Calculated properties

With HSE06, we obtain for Bi2ZnCoO6 (R3) a theoretical smallest direct gap of 1.11 eV and a theoretical E_gap with SO coupling of 0.89 eV.
Calculations on ScNi2Si2 (I4/mmm) with r2SCAN yield a reflectance at a wavelength of 450 nm of 39 %, a reflectance at a wavelength of 550 nm of 39 %, a reflectance at a wavelength of 633 nm of 48 % and a reflectance at a wavelength of 650 nm of 51 %.
Calculations on triclinic Rb2IF5 (P-1) with r2SCAN yield a hole mass m_h at 7 degrees from [1−1−1] of 5.6 mₑ and a hole mass m_h at 31 degrees from [111] of 6.2 mₑ.
With r2SCAN, we obtain for orthorhombic Sc-Hf-Cu compound Sc3Hf2Cu3 (Immm) a 400–700 nm absorption cross section per volume of a sphere in water in the small-particle limit of 20 μm²/μm³ and a 700–1350 nm absorption cross section per volume of a sphere in water in the small-particle limit of 6.7 μm²/μm³.
Calculations on rhombohedral RbRa2AtO6 (R-3) with r2SCAN yield a volume of 18.9 Å^3/atom.
With r2SCAN, we obtain for triclinic NaMnTiS3 (sodium manganese titanium sulfide) (P-1) an electron effective mass along b of 0.45 mₑ, an electron effective mass at 9° from [10−1] of 9.8 mₑ and an electron effective mass at 26° from [1−11] of 10 mₑ.
Calculations on tetragonal Ba2PtAgN (barium platinum silver nitride) (P4/mmm) with r2SCAN+rVV10 yield a V_zz(N) of -0.51 ×10²¹ V/m², a nitrogen electric field gradient (EFG) asymmetry parameter of 0.00, a magnitude of the N quadrupole coupling constant of 0.250 MHz and a highest NQR transition frequency for N of 0.187 MHz.
Calculations on monoclinic TlCoIrCl6 (thallium cobalt iridium chloride) (C2) with r2SCAN+U+rVV10 yield a hole effective mass at 15° from the c axis of 2.4 mₑ, a hole mass 15° off the bc-plane normal of 4.3 mₑ and a m*_h,b of 5.0 mₑ.
Calculations on InBi (Immm) with r2SCAN+rVV10 yield a D(E_F) of 0.41 per eV per atom.
With r2SCAN, we obtain for monoclinic La-Fe-Al compound La3Fe2Al3 (C2/m) a V_zz(Fe) of 7.89 ×10²¹ V/m² and an iron electric field gradient (EFG) asymmetry parameter of 0.78.
With r2SCAN+rVV10, we obtain for rhombohedral MnP2S6 (R3) an incompressibility of 27 GPa.
Calculations on tetragonal V-Fe-Sn compound VFe6Sn (P4/mmm) with r2SCAN yield a D(E_F) of 0.70 per eV per atom.
Calculations on rhombohedral Fe6ZnInN2 (iron zinc indium nitride) (R-3m) with r2SCAN yield a mean Bader charge on iron atoms of 0.51 e, a mean Bader charge on zinc atoms of -0.07 e, a mean Bader charge on indium atoms of 0.03 e and a mean Bader charge on nitrogen atoms of -1.51 e.
Calculations on monoclinic Ca6Si2O (P2_1/c) with r2SCAN yield a m*_h,b of 2.3 mₑ, a m* of holes at 11° from the normal to (001) of 2.8 mₑ and a hole mass 11° off the a-axis of 3.1 mₑ.
Calculations on C14H18N2O5Zn (C2/c) with r2SCAN+rVV10 yield an elastic modulus c46 of 7.8 GPa.
Calculations on hexagonal Ba-Mg-Au compound BaMg6Au4 (P-6m2) with r2SCAN (remark: metallic, and in good metals electrons carry most of the heat) yield a B/G of 2.77, a longitudinal acoustic velocity of 3.51 km s⁻¹, a transverse sound velocity of 1.73 km s⁻¹, a mean sound speed of 1.94 km s⁻¹, a Debye temperature θ_D of 208 K and a minimum lattice thermal conductivity κ_min of 0.50 W/(m·K).
With r2SCAN, we obtain for tetragonal Sr5Pd2Ge (strontium palladium germanide) (I4/mcm) a magnetic moment of 0.05 μB/atom.
Calculations on hexagonal WMo3Te2S6 (P-6m2) with r2SCAN+rVV10 yield a mean Bader charge on tungsten atoms of 1.48 e, a mean Bader charge on molybdenum atoms of 1.08 e, a mean Bader charge on tellurium atoms of -0.25 e and a mean Bader charge on sulfur atoms of -0.70 e.
With r2SCAN+SOC, we obtain for Cr3PtN (P-4m2) a magnetocrystalline anisotropy K of 11.4 MJ/m³ and a MCA energy of 1.5 meV per magnetic atom.
With r2SCAN+rVV10, we obtain for orthorhombic K3NbO2S2 (Fmm2) a shortest Nb–O bond length of 1.80 Å, a shortest Nb–S bond length of 2.35 Å and a shortest K–O bond length of 2.76 Å.
With HSE06, we obtain for monoclinic BaAgB3S6 (Cc) a theoretical energy band gap of 3.32 eV.
Calculations on tetragonal Ta-Nb-W compound TaNb2W5 (I4/mmm) with r2SCAN yield a reflectance at a wavelength of 450 nm of 52 %, a reflectance at a wavelength of 550 nm of 52 %, a reflectance at a wavelength of 633 nm of 59 % and a reflectance at a wavelength of 650 nm of 61 %.
Calculations on Mg4In7Bi (C2/m) with r2SCAN yield a rigidity modulus of 9.5 GPa, a Young's modulus of elasticity of 26.5 GPa, a ν of 0.40, a crystal density of 6.17 g/cm3, a B of 41.6 GPa and a Ranganathan–Ostoja-Starzewski anisotropy index of 1.5.
Calculations on tetragonal Cr-Ru-Ga compound CrRu3Ga2 (P4/mmm) with r2SCAN yield an ε′(633 nm) of 0.99 and an imaginary permittivity ε″ at 633 nm of 27.